Tl3SeO4F (I4/mcm) was studied in LAK (remark: doubtful: it includes the strain energy of another functional's geometry), where its formation energy per atom equals -1.3 eV atom⁻¹.

UFe4Al8 (I4/mmm) was studied in MACE-MPA-0 (machine-learned potential), where its formation energy per atom equals -0.3 eV atom⁻¹.

Ge9C (I-4) was studied in LAK (remark: doubtful: it includes the strain energy of another functional's geometry), where its formation energy per atom equals 0.2 eV atom⁻¹.

SrPtSb (P63/mmc) was studied in PBEsol, where its formation energy per atom equals -0.9 eV atom⁻¹.

Within PET-OMat-S (machine-learned potential), MgSn2HgSe4 (Imma) (Imma order with 46% unlike pairs) is found to have a formation energy per atom of -0.5 eV atom⁻¹.

monoclinic Ba$_2$CaB$_2$Se$_6$ (C2/m) was studied in N12, where its formation energy per atom equals -1.1 eV atom⁻¹.

tetragonal copper tin oxide Cu$_4$SnO$_5$ (I4/m) was studied in MACE-MPA-0 (machine-learned potential), where its formation energy per atom equals -0.8 eV atom⁻¹.

VFeCoAu (Pmmm) was studied in LDA (remark: doubtful: it includes the strain energy of another functional's geometry), where its formation energy per atom equals 0.0 eV atom⁻¹.

orthorhombic Ta-Ir-Cu compound Ta$_4$IrCu$_3$ (Pmmm) was studied in HSE06, where its formation energy per atom equals -0.1 eV atom⁻¹.

Within r2SCAN, monoclinic Rh-Ni compound Rh$_4$Ni$_3$ (Cm) (remark: doubtful: it includes the strain energy of another functional's geometry) is found to have a formation energy per atom of 0.0 eV atom⁻¹.

Within PET-OMat-S (machine-learned potential), orthorhombic vanadium cobalt germanide V$_3$Co$_4$Ge$_4$ (Immm) is found to have a formation energy per atom of -0.2 eV atom⁻¹.

Within PBEsol, Mo4CrW5Co2 (C2/m) is found to have a formation energy per atom of 0.3 eV atom⁻¹.

Within r2SCAN+rVV10, trigonal zirconium molybdenum tin selenide ZrMoSnSe$_6$ (P3m1) is found to have a formation energy per atom of -0.8 eV atom⁻¹.

orthorhombic CaB$_2$Se$_4$ (Cccm) was studied in MS-PBEl, where its formation energy per atom equals -0.7 eV atom⁻¹.

tetragonal Y-Ta-Nb-Pb compound Y$_2$TaNbPb$_2$ (P$\bar{4}$m2) was studied in r2SCAN, where its formation energy per atom equals -0.3 eV atom⁻¹.

AuNi3Sn3 (Cm) was studied in PBEsol, where its formation energy per atom equals -0.2 eV atom⁻¹.

Within PBEsol, orthorhombic titanium tungsten oxide TiWO$_5$ (Pmc2$_1$) is found to have a formation energy per atom of -2.4 eV atom⁻¹.

Within PET-MAD-S 1.6 (machine-learned potential), monoclinic Mg-In-Al compound Mg$_2$InAl$_2$ (P2/m) is found to have a formation energy per atom of 0.0 eV atom⁻¹.

Within r2SCAN+D4, triclinic As$_4$SO$_7$ (P$\bar{1}$) (remark: doubtful: it includes the strain energy of another functional's geometry) is found to have a formation energy per atom of -1.1 eV atom⁻¹.

tetragonal Nb-Cu compound NbCu$_3$ (I4/mmm) was studied in SOGGA, where its formation energy per atom equals 0.1 eV atom⁻¹.

Within HSE06, trigonal Ru-Ir-Ni compound RuIr$_4$Ni$_5$ (P3m1) (remark: doubtful: it includes the strain energy of another functional's geometry) is found to have a formation energy per atom of 0.0 eV atom⁻¹.

V3FeCo4 (I4/mmm) was studied in PBEsol, where its formation energy per atom equals -0.2 eV atom⁻¹.

Within PET-OMat-S+D3(BJ) (machine-learned potential), rhombohedral MgZn$_4$SeTe$_4$ (R3m) is found to have a formation energy per atom of -0.5 eV atom⁻¹.

Within rMS-RPBEl, monoclinic Pb$_3$Mg$_3$S$_2$Se$_4$ (Cm) (remark: doubtful: it includes the strain energy of another functional's geometry) is found to have a formation energy per atom of -0.8 eV atom⁻¹.

tetragonal barium calcium ruthenium sulfide Ba$_2$CaRuS$_6$ (I4/m) was studied in mBEEF (remark: doubtful: it includes the strain energy of another functional's geometry), where its formation energy per atom equals -1.3 eV atom⁻¹.

V2Ga3 (P-1) was studied in r2SCAN-L, where its formation energy per atom equals -0.1 eV atom⁻¹.

tetragonal Y$_2$TeO$_6$ (I$\bar{4}$2m) was studied in revTPSS, where its formation energy per atom equals -2.3 eV atom⁻¹.

trigonal AlBNAs (P3m1) was studied in r2SCAN+rVV10, where its formation energy per atom equals -0.2 eV atom⁻¹.

FeB-type hafnium monosilicide (Pnma) was studied in MACE-MPA-0 (machine-learned potential), where its formation energy per atom equals -0.8 eV atom⁻¹. Measurements on HfSi (Pnma) find a formation enthalpy of -34 kcal/mol (298 K, listed as formation energy).

rhombohedral B$_5$AlN$_4$P$_2$ (R3) was studied in PBEsol, where its formation energy per atom equals -0.7 eV atom⁻¹.

tetragonal Mn$_2$Zr$_2$CSi$_2$ (I4/mmm) was studied in LDA, where its formation energy per atom equals -0.7 eV atom⁻¹.

AuPO2 (Pm) was studied in r2SCAN+rVV10 (remark: doubtful: it includes the strain energy of another functional's geometry), where its formation energy per atom equals -1.3 eV atom⁻¹.